According to PET-OMAD-S (machine-learned potential), Rb2NaP (P63/mmc, no. 194) has a Hill-averaged shear modulus G_H of 8.87 GPa, an E_Hill of 22.29 GPa, an elastic stiffness constant C11 of 31.62 GPa, an elastic stiffness constant C12 of 12.51 GPa, an elastic stiffness constant C13 of 9.85 GPa and an elastic stiffness constant C33 of 17.25 GPa.